monoclinic TlCr3S5 (thallium chromium sulfide) (space group C2/m), for T = 600 K by DFT (r2SCAN) → 50% quantile of the κL-weighted phonon frequency distribution 127 cm^-1, 90% quantile of the κL-weighted phonon frequency distribution 208 cm^-1
triclinic CaCrP2O7 (space group P-1), for T = 600 K by r2SCAN+U → median velocity of phonons carrying heat along the worst-conducting direction 1.7 km/s, median lifetime of phonons carrying heat along the worst-conducting direction 1.9 ps
tetragonal Zr4NbC5 (zirconium niobium carbide) (space group I4/mmm) by DFT (r2SCAN) → vibrational contribution to the free energy at 50 K 69 meV per atom, vibrational contribution to the free energy at 100 K 68 meV per atom, vibrational contribution to the free energy at 200 K 61 meV per atom, vibrational contribution to the free energy at 298 K 46 meV per atom, vibrational contribution to the free energy at 600 K -33 meV per atom, vibrational contribution to the free energy at 1000 K -194 meV per atom
rhombohedral ordered CdTe0.8S0.2 (space group R3m) by DFT (r2SCAN) (remark: signs depend on the cell's orientation) → second-order nonlinear coefficient d33 -84.9 pm/V, second-order nonlinear coefficient d22 38.5 pm/V, second-order nonlinear coefficient d31 13.4 pm/V
rhombohedral magnesium hafnate (space group R3c), free holes by r2SCAN + SOC → S at carrier concentration 1e+18 cm⁻³ and T = 300 K 741 μV K⁻¹, S at carrier concentration 1e+19 cm⁻³ and T = 300 K 543 μV K⁻¹, S at carrier concentration 1e+20 cm⁻³ and T = 300 K 348 μV K⁻¹, S at carrier concentration 1e+21 cm⁻³ and T = 300 K 179 μV K⁻¹
AgCuHgSiS4 (space group I-4) by DFT (r2SCAN) → frequency of the highest polar LO mode 511 cm^-1
tetragonal intermetallic Hf2Au (space group I4/mmm) by DFT (r2SCAN) → ħω_p 3.8 eV, rms Fermi velocity 0.65 ×10⁶ m/s, N_↑(EF) + N_↓(EF) 0.27 per eV per atom, electron–phonon coupling constant λ 0.27, electron–phonon transport coupling constant λtr 0.27, λtr-weighted median phonon energy 7.5 meV
monoclinic selenium dioxide (space group Cc) by r2SCAN+rVV10 and r2SCAN → most intense Raman peak 124 cm^-1, percent area of the most intense Raman band 14, Raman efficiency dS/dΩ of the most intense line 330 ×10⁻⁹ per cm per sr, total Raman scattering efficiency 2400 ×10⁻⁹ per cm per sr, average electronic dielectric constant 3.51
monoclinic barium peroxide (space group P21/c) by DFT (r2SCAN) → high-frequency relative permittivity 3.37, lattice contribution to the permittivity ε_latt 8.08, optical refractive index 1.84, birefringence 0.113, normal-incidence reflectivity from ε∞ 0.087, electronic polarizability αe 5.58 Å³ per formula unit; vs experimental value: BaO2 (I4/mmm): refractive index = 1.85 (at 589 nm, greatest principal value)
rock-salt sodium fluoride, free holes by r2SCAN + SOC (remark: The holes are so heavy that they may hop rather than move in bands, which the calculation assumes) → S at carrier concentration 1e+18 cm⁻³ and T = 300 K 792 μV K⁻¹, S at carrier concentration 1e+19 cm⁻³ and T = 300 K 594 μV K⁻¹, S at carrier concentration 1e+20 cm⁻³ and T = 300 K 398 μV K⁻¹, S at carrier concentration 1e+21 cm⁻³ and T = 300 K 216 μV K⁻¹
trigonal Ba3Te2Se (space group P-3m1), for T = 600 K by r2SCAN+rVV10 → 50% quantile of the κL-weighted phonon frequency distribution 47 cm^-1, 90% quantile of the κL-weighted phonon frequency distribution 83 cm^-1
tetragonal CeBiOS2 (space group P4/nmm), for T = 300 K by r2SCAN+rVV10 (remark: metallic, and in good metals electrons carry most of the heat; the lattice part leaves out scattering by electrons, so may be too high) → κL along a in a single 100 nm grain 4.0 W/m-K, grain-interior phonon thermal conductivity parallel to b at 100 nm grain size 4.0 W/m-K, κL ∥ c (within one 100 nm grain) 0.54 W/m-K
orthorhombic rubidium monofluorophosphate (space group Pnma) by DFT (r2SCAN) → specific isochoric heat capacity cv at T = 298 K 0.495 J g⁻¹ K⁻¹
hexagonal BaCuSb (barium copper antimonide) (space group P63/mmc), free holes by HSE06 + SOC → peak thermoelectric power factor per relaxation time at 300 K 1.8 ×10¹⁰ W/(m K² s), peak thermoelectric power factor per relaxation time at 600 K 6.7 ×10¹⁰ W/(m K² s), peak thermoelectric power factor per relaxation time at 900 K 13 ×10¹⁰ W/(m K² s)
monoclinic lanthanum diphosphide (space group Cc) by DFT (r2SCAN) (remark: signs depend on the cell's orientation) → r11 (electronic contribution) 2.77 pm/V, r33 (electronic contribution) -0.87 pm/V, r42 (electronic contribution) 1.34 pm/V, r62 (electronic contribution) 0.64 pm/V, r23 (electronic contribution) 1.30 pm/V, r21 (electronic contribution) 0.60 pm/V
Ni2Ge3O8 (space group C2/m), at 300 K by r2SCAN+U → lattice thermal conductivity (kL) 19 W/m-K, lattice thermal conductivity without isotope scattering 19 W/m-K, phonon thermal conductivity for a grain size of 100 nm 9.2 W/m-K, lattice thermal diffusivity αL 6.4 mm²/s, isochoric heat capacity per unit volume 2.90 MJ/(m³ K), specific-heat-weighted anharmonic phonon linewidth in percent of frequency 1.4